DFT results

F4GeMg in C2; r²SCAN+rVV10; mean phonon frequency (Mg) 344 cm-1; mean phonon frequency (Ge) 172 cm-1; mean phonon frequency (F) 291 cm-1
AlCuGeS4 in I-4; DFT-r2SCAN; mean phonon frequency (Cu) 117 cm-1; mean phonon frequency (Al) 326 cm-1; mean phonon frequency (Ge) 207 cm-1; mean phonon frequency (S) 267 cm-1
CaO8Ti4 in P-1; r²SCAN+U; mean phonon frequency (Ca) 199 cm-1; mean phonon frequency (Ti) 297 cm-1; mean phonon frequency (O) 439 cm-1
Bi4Se3S3 in Pmc21; r²SCAN+rVV10; mean phonon frequency (Bi) 73 cm-1; mean phonon frequency (Se) 130 cm-1; mean phonon frequency (S) 203 cm-1
AlCo2SbTa2 in I-42d; DFT-r2SCAN; mean phonon frequency (Ta) 143 cm-1; mean phonon frequency (Co) 251 cm-1; mean phonon frequency (Al) 317 cm-1; mean phonon frequency (Sb) 176 cm-1
Co2Te3O8 in C2/c; r²SCAN+U; mean phonon frequency (Co) 201 cm-1; mean phonon frequency (Te) 182 cm-1; mean phonon frequency (O) 426 cm-1
Cu2F6Fe in P21/c; r²SCAN+U; mean phonon frequency (Cu) 198 cm-1; mean phonon frequency (Fe) 221 cm-1; mean phonon frequency (F) 279 cm-1
wurtzite-stannite Cu2MnS4Si; DFT-r2SCAN; mean phonon frequency (Cu) 117 cm-1; mean phonon frequency (Mn) 155 cm-1; mean phonon frequency (Si) 380 cm-1; mean phonon frequency (S) 279 cm-1
Sr6BiFe(BO3)6 in R-3; r²SCAN+U; mean phonon frequency (Sr) 134 cm-1; mean phonon frequency (Bi) 103 cm-1; mean phonon frequency (Fe) 251 cm-1; mean phonon frequency (B) 894 cm-1; mean phonon frequency (O) 455 cm-1
BaLa2O7Ru in P21/c; DFT-r2SCAN; mean phonon frequency 290 cm-1; Debye temperature of the mean phonon frequency 556 K; widest phonon gap 18 cm-1; zero point energy 53.9 meV/atom; isochoric specific heat at 298 K 0.361 J/(g K)
HfMgN2 in R-3m; DFT-r2SCAN; mean phonon frequency (Mg) 289 cm-1; mean phonon frequency (Hf) 156 cm-1; mean phonon frequency (N) 506 cm-1
CaF10Sr4 in I4/m; DFT-r2SCAN; mean phonon frequency (Sr) 152 cm-1; mean phonon frequency (Ca) 208 cm-1; mean phonon frequency (F) 254 cm-1